Task: estimate the RPBE on r2SCAN geometries result for Te_Cu at the (111) intrinsic stacking fault in Cu (No. 225) (remark: not checked against measurements).
Answer: E$_{seg}$ at the site nearest the fault plane, negative for binding -0.122 eV

Q: What does RPBE on r2SCAN geometries give for the Ru vacancy at the I2 stacking fault on (0001) in Ru (P63/mmc) (remark: not checked against measurements; the reference site may not be converged)?
A: The E$_{seg}$ at the site nearest the fault plane, negative for binding is -0.224 eV.

Task: estimate the PBEsol on rescaled r2SCAN geometries (VASP) result for interstitial Li at the (4,1) stacking fault on the (0001) plane of SiC (No. 186) (4H polytype, Zhdanov symbol read towards the Si-terminated face, charge state q = +1) (remark: not checked against measurements; uncertain by about 0.005 eV from the potential step across the fault).
Answer: ΔE$_{seg}$ (most stable site in or adjacent to the polar fault vs. the side where the guest is lower in energy, < 0 if bound) 0.009 eV

Task: estimate the RPBE on r2SCAN geometries result for N interstitial at the (112) CTB in Mo (No. 229) (remark: not checked against measurements; may not be converged with the cell's size).
Answer: ΔE$_{seg}$, most favourable site in the fault, negative values favouring segregation -1.267 eV

Task: estimate the r2SCAN+rVV10 on rescaled rev-vdW-DF2 geometries result for As in place of one Co atom 0.9 Å below the Co/Si-terminated CoSi(100) surface (As relaxes off the site) (remark: the same calculation in rev-vdW-DF2 missed its lab check on pure metals; the slab may have a lower magnetic state).
Answer: segregation energy E$_{seg}$ with respect to the same type of site at a depth of 4.3 Å (negative if this site is favoured) -4.68 eV

Task: estimate the PBEsol on r2SCAN geometries result for Al-site vacancy at the (112)-plane antiphase boundary of AlNi (No. 221) (rigid-body shift (1/2)[11$\bar{1}$]) (remark: not checked against measurements; may be too low, as whole planes slid).
Answer: E$_{seg}$ at the site nearest the fault plane, negative for binding -0.915 eV

Q: What does r2SCAN (VASP) give for S_Si at the (111) CTB in Si (No. 227) (in the q = 0 charge state) (remark: not checked against measurements)?
A: The E$_{seg}$ at the site nearest the fault plane, negative for binding is 0.023 eV, the E$_{seg}$ at the most stable site near the fault, negative for binding is -0.144 eV and the change in fault energy per 1% of sites, estimated for a dilute random solid solution is -1.3 mJ/m².

Q: What does PBEsol on r2SCAN geometries give for In on Al's site at the I1 stacking fault on (0001) in AlN (P63mc) (charge 0) (remark: not checked against measurements)?
A: The E$_{seg}$ at the site nearest the fault plane, negative for binding is -0.079 eV and the E$_{seg}$ at the most stable site near the fault, negative for binding is -0.106 eV.

Q: What does r2SCAN+rVV10 on rescaled rev-vdW-DF2 geometries give for Al in place of one Rh atom 2.3 Å below the Al/Rh-terminated RhAl(110) surface (remark: the same calculation in rev-vdW-DF2 missed its lab check on pure metals; reference state: run without spin, though it may be magnetic)?
A: The segregation energy E$_{seg}$ with respect to the same type of site at a depth of 4.3 Å (negative if this site is favoured) is -0.81 eV.

Q: What does r2SCAN (VASP) give for Re_Al at the (111) CTB in Al (No. 225) (remark: not checked against measurements; the reference site may not be converged)?
A: The E$_{seg}$ at the site nearest the fault plane, negative for binding is -0.035 eV.

Task: estimate the r²SCAN result for Sb substituting for N at a prismatic stacking fault (PSF) on (11$\bar{2}$0) in GaN (No. 186) (shift vector 1/2[1$\bar{1}$01], supercell charge 0) (remark: not checked against measurements).
Answer: E$_{seg}$ at the site nearest the fault plane, negative for binding -1.001 eV